Calculated properties

anatase HfO2 in I41/amd
functional: PBE
formation energy: -3.47 eV/atom
expt.: HfO2 (phase not stated): formation enthalpy = -1120 kJ/mol, or -3.87 eV/atom (298 K)

AlMg4Sb in R-3m, lithium-on-magnesium substitution (10-fold site), 1 out of 16
functional: r2SCAN
remark: doubtful: it includes the strain energy of another functional's geometry
substitution energy: -0.23 eV